| Crystal | Case | Functional | Remark | Shortest bond length O-Hf [Å] | Longest bond length O-Hf [Å] | Bond length O-Si (to the adsorbate) [Å] |
|---|---|---|---|---|---|---|
| hydroxylated m-HfO2(-111) with terminal and bridging OH coverages of 2.3 and 2.3 nm⁻² | surface O atom (bonded to 3 Hf, and to Si of the adsorbate; 1.1 Å below the adsorbate-free surface's top heavy atom) beside the adsorbed product of the step O-H* + SiCl4 → O-SiCl3* + HCl, θ = 0.76 nm⁻² | r2SCAN+rVV10 | the product may have lower forms | 2.29 | 2.32 | 1.80 |